When InScO3 [P63/mmc] (on the lattice of InGaO3) is calculated with DFT-PBEsol (remark: without LO-TO splitting), the maximum zone-center phonon frequency (no LO-TO splitting) is 738 cm⁻¹.
When Sb₂InP₃ [P6̄m2] is calculated with MACE-MPA-0 (machine-learned potential) (remark: without LO-TO splitting), the maximum zone-center phonon frequency (no LO-TO splitting) is 222 cm⁻¹.